DFT results

Sr5In2Al3Sn in P-6m2 by DFT (r2SCAN) → density 4.37 g/cm³, energy above the lowest-energy combination of other phases 17 meV/atom, E_coh 3.02 eV atom⁻¹, density of states at the Fermi energy 0.38 per eV per atom
CuIn3Sb2Te2 in P-4m2 by DFT (PBEsol) → density 5.87 g/cm³, energy above the lowest-energy combination of other phases 26 meV/atom, density of states at the Fermi energy 0.00 per eV per atom
RbRuS2 in C2/c by DFT (r2SCAN) → density 3.91 g/cm³, energy above the lowest-energy combination of other phases 54 meV/atom, E_coh 4.04 eV atom⁻¹
KYHgSe3 in Cmcm by r2SCAN+rVV10 → density 5.59 g/cm³, energy above the lowest-energy combination of other phases 41 meV/atom, E_coh 3.77 eV atom⁻¹
ZrSn2F8 in C2/m by r2SCAN+rVV10 → density 4.34 g/cm³, energy above the lowest-energy combination of other phases 50 meV/atom, E_coh 4.96 eV atom⁻¹
GaAlAsP in R3m by DFT (r2SCAN) → density 3.90 g/cm³, energy above the lowest-energy combination of other phases 32 meV/atom, E_coh 3.74 eV atom⁻¹
CeCoGa in C2/m by DFT (PBEsol) → density 8.47 g/cm³, energy above the lowest-energy combination of other phases -118 meV/atom, density of states at the Fermi energy 0.83 per eV per atom
La2In3Sn3 in Pmmm by DFT (r2SCAN) → density 7.42 g/cm³, energy above the lowest-energy combination of other phases 0 meV/atom, E_coh 3.69 eV atom⁻¹, density of states at the Fermi energy 0.49 per eV per atom